DFT results

Calculations on a surface Hf atom (bonded to 6 O, and to F of the adsorbate; 1.3 Å below the adsorbate-free surface's top heavy atom; one of 2 alike) beside reacted SiF4 (split into F3Si (on Hf and O) and F (on Hf)) on clean monoclinic HfO$_{2}$(-111) surface (adsorbed at an areal density of 0.76/nm²) with r2SCAN on r2SCAN+rVV10 geometries (remark: other products may be lower) yield a Bader charge of Hf (ground state) of 2.67 e, a Bader charge of Hf (with the core hole, counting its charge) of 2.82 e and a range of the initial-state Hf 4f7/2 shifts over the like atoms (highest less lowest) of 0.26 eV. Calculations on the gas-phase dissociative ionization e⁻ + AsH2(SMe) → AsH(SMe)⁺ + H + 2 e⁻ with CCSD(T)//ωB97X-D3(BJ) (remark: not checked against measurements) yield a thermochemical threshold energy at 0 K of 10.41 eV. With HSE06 ΔSCF on r2SCAN+rVV10 geometries, we obtain for a Cl atom (bonded to Si, and to Al of the surface; one of 2 alike) of intact adsorbed SiH2Cl2 on bare alpha-Al$_{2}$O$_{3}$ (0001) (adsorbed at an areal density of 0.73/nm²) (remark: its lab check passed, but had no case like this; at best metastable, as a reacted form is lower) a core-level Cl 2p3/2 binding energy (from the vacuum level of the adsorbate-free surface, calibrated to one measured line) of 206.62 eV. With B3LYP-D4/C-PCM with no outer waters, we obtain for aqueous [Ni(NH3)(H2O)5]²⁺ (octahedral, triplet) a bond length from Ni to ammonia of 2.062 Å, a shortest bond length from Ni to water of 2.104 Å and a longest bond length from Ni to water of 2.109 Å. Calculations on the reaction Ti(cyclo[CCHCHCHCH])* → Ti* + cyclo[CCHCHCHCH]* on Al-terminated Al3Ti(110) with RPBE//rev-vdW-DF2 (remark: this method puts whole depositions too far uphill) yield a reaction energy (each species adsorbed separately) of 1.87 eV. Calculations on the reaction Ti(CH3CH(CH3)O)4* + H* → Ti(CH3CH(CH3)O)3* + CH3CH(CH3)OH* on N/Ti-terminated TiN(100) with r2SCAN+rVV10//rev-vdW-DF2 (remark: this method puts whole depositions too far uphill) yield a reaction energy (each species adsorbed separately) of 1.95 eV. Calculations on the polar Pca2₁ phase of HfO$_{2}$ with 12.5 cat.% Te (σ = 0, Hf$_{28}$Te$_{4}$O$_{64}$ SQS (one configuration), homogeneous P reversal through Pbcm, O anions traversing the metal planes) with r2SCAN+rVV10 (remark: not checked against measurements) yield a switching barrier of 182.5 meV per formula unit, an energy of the reversed state relative to the start, with the dopants left in place of -1.1 meV per formula unit and a spontaneous polarization (half the charge switched along c) of 76.0 μC/cm². With RPBE ΔSCF on r2SCAN+rVV10 geometries, we obtain for a Cl atom (bonded to 3 Rh of the surface) of the adsorbed product of the step MoCl5 → MoCl4* + Cl* on clean (111) surface of rhodium (adsorbed at an areal density of 1.01/nm²) (remark: its lab check passed, but had no case like this; the product may have lower forms) a core-level Cl 2p3/2 binding energy (from the Fermi level, calibrated to one measured line) of 198.58 eV. Calculations on Mg on Si's site next to a vacancy of C in 4H-SiC in P63mc (4H polytype, charge -1, spin 1/2, on the hexagonal site of C and the quasi-cubic site of Si, about Cs symmetry, nucleus: Si with 4 C at 1.88 to 1.89 Å, 3.03 Å from the atom with the most spin, mean of 2 alike) with r2SCAN on HSE06 geometries yield a net spin on the atom (in its Voronoi cell) of 0.016 electrons. With one-shot HSE06 on r2SCAN+rVV10 orbitals and geometries, we obtain for an unsupported 6-cation-layer ZrO$_{2}$ (110) slab cleaved from the tetragonal P42/nmc phase (3.6 × 3.6 × 5.2 Å cell setting, +3% equibiaxial strain, adsorbate-free, no symmetry breaking allowed) (remark: not checked against measurements; keeps its phase only while its symmetry is held; the k-mesh can miss a band edge) an ionisation energy (mean of both faces) of 7.77 eV, an electron affinity (mean of both faces) of 3.28 eV and a computed band gap (counting any surface states) of 4.5 eV. Calculations on the (032) twin boundary in C54 TiSi2 (with a the shortest axis and c the longest) with PBEsol + Landauer transport (remark: the same calculation in r2SCAN missed its lab check on pure metals' clean boundaries; its magnetic state is unsure) yield a specific resistance of 1.77 fΩ m², a mean electron reflection probability of 52.2 % and a Landauer conductance per area of 0.2945 ×10¹⁵ S/m². Calculations on bis(ethylcyclopentadienyl)ruthenium adsorbed on a full inhibitor layer of butyltrihydroxysilane (bound by Si(nBu)(OH)3 + NH2* → SiC4H11O3* + NH3; 3.4 per nm²), less one molecule per cell, on a-Si$_{3}$N$_{4}$ with 4.3 NH$_{2}$/nm² and 4.3 NH/nm² (1.16 nm² of surface per supercell) with ωB97M-V//r2SCAN+rVV10 (remark: not checked against measurements; one patch of a glass that a learned potential made; the reference layer relaxed to a lower form; the slab has a lower form) yield a molecular adsorption energy (negative if bound) of -1.42 eV. With CCSD(T)//PBE0-D3(BJ), we obtain for the gas-phase reaction Ir(Me-amd)(chd) + NH3 → Ir(NH2)(chd) + HMe-amd (Me-amd: N,N'-dimethylacetamidinato, chd: 1,3-cyclohexadiene) (remark: not checked against measurements; the saddle lies below the separated products; the reactants first form a complex; the barrier from the reactants' complex may be much higher) an activation enthalpy at 298 K (one step, from separated reactants) of -8.3 kJ/mol. Calculations on perovskite CaTiO3 with 1 Ga for Ti and 1 Nb for Ti in 8 formula units (lowest arrangement found, stress-free, space group P1, pseudocubic axes a ≤ b ≤ c) with PBEsol (remark: not checked against measurements) yield a lattice constant a of 3.807 Å, a lattice constant b of 3.821 Å, a lattice constant c of 3.824 Å, a volume per formula unit of 55.61 Å³, a mean bond angle at the anions that join octahedra of 153.1 degrees and a largest deviation of a cell angle from 90° of 1.2 degrees. Calculations on gaseous AgMe (name: methylsilver) with binary-encounter-Bethe (BEB) theory on Hartree-Fock orbitals with an ωB97M-V threshold (remark: not checked against measurements; Hartree-Fock's electronic state may differ from DFT's) yield an electron-impact ionization rate coefficient (Maxwellian electrons, kT = 2 eV) of 4e-16 m³/s, an electron-impact ionization rate coefficient (Maxwellian electrons, kT = 3 eV) of 2.5e-15 m³/s, an electron-impact ionization rate coefficient (Maxwellian electrons, kT = 5 eV) of 1.3e-14 m³/s and an electron-impact ionization rate coefficient (Maxwellian electrons, kT = 10 eV) of 6.2e-14 m³/s. With r2SCAN+rVV10, we obtain for a C atom (in C11H24HfN3; bonded to H, 2 C and Hf; one of 5 alike) of reacted HfCp(NMe2)3 (turned into C11H24HfN3 (with H from the slab, on O)) on hydroxylated anatase TiO2(001), with 4.7 terminal OH per nm² (coverage 0.78 per nm²) (remark: the real surface's full reconstruction is left out; other products may be lower) a bond length C-H of 1.08 Å, a shortest bond length C-C of 1.41 Å, a longest bond length C-C of 1.42 Å, a bond length C-Hf of 2.49 Å and a height above the adsorbate-free surface's top heavy atom of 3.4 Å. Calculations on cubic As1 Ga1 in F-43m (fully relaxed (111)[-1-12] shear deformation) with HSE06 on r2SCAN geometries (remark: the same calculation in r2SCAN missed its lab check) yield an ideal shear strength (estimated at r2SCAN's peak strain) of 10.6 GPa. Calculations on Zr(NEt2)4 adsorbed on α-cristobalite SiO2(101) with 4.9 single silanols per nm² (coverage 0.61 × 10¹⁴ cm⁻², molecular state) with RPBE-D3//r2SCAN+rVV10 (remark: the same calculation in r2SCAN+rVV10 missed its lab check; at best metastable, as a reacted form is lower in r2SCAN+rVV10) yield an adsorption energy (negative if bound) of -1.10 eV. Calculations on the transition state of the gas-phase protolysis TaF5 + HI → TaF4I + HF (singlet path) with ωB97X-D3(BJ) yield a magnitude of the imaginary frequency of 784 cm-1 and a total Hirshfeld charge on the first reactant's atoms of -0.11 e. With HSE06 ΔSCF on r2SCAN+rVV10 geometries, we obtain for a Cl atom (bonded to Si; one of 2 alike) of intact adsorbed Si2Cl6 on amorphous InGaZnO4 with 6.9 OH per nm² (coverage 0.86 per nm²) (remark: its lab check passed, but had no case like this; one small patch, and a learned potential made the glass; the surface is metastable, as it has a lower form; at best metastable, as a reacted form is lower; a bond of the surface opens) a core-level Cl 2p3/2 binding energy (from the vacuum level of the adsorbate-free surface, calibrated to one measured line) of 204.55 eV. With PBE0-D3(BJ), we obtain for the gas-phase reaction Hf(NMe2)3(NEtMe) → HfH(NMe2)3 + MeN=CHMe (remark: not checked against measurements; the saddle lies below the separated products) an activation enthalpy at 298 K (one step) of 167.3 kJ/mol and an activation entropy at 298 K and 1 bar (one step) of -10 J/(mol K). With HSE06, we obtain for a vacancy on the La sublattice in hexagonal La$_{2}$O$_{3}$ (charge -2, spin 1/2, about Cs symmetry, nucleus: La with 7 O at 2.33 to 2.78 Å, 2.78 Å from the atom with the most spin) (remark: this charge is never the stable one; the state is in doubt) a net spin on the atom (in its Voronoi cell) of -0.001 electrons, a net p spin on the atom (in its PAW sphere) of 0.001 electrons and a net d spin on the atom (in its PAW sphere) of -0.001 electrons. With HSE06, we obtain for In on Cd's site in wurtzite CdSe in P63mc (remark: this method missed its lab check) a highest stable charge of 1 e and a lowest stable charge of 0.00 e. With PBE0-D3(BJ), we obtain for the gas-phase reaction RhCp(CO)(NMe3) → RhCp(NMe3) + CO (remark: not checked against measurements) a bond dissociation enthalpy at 298 K of 227.8 kJ/mol and a reaction entropy at 298 K and 1 bar of 186 J/(mol K).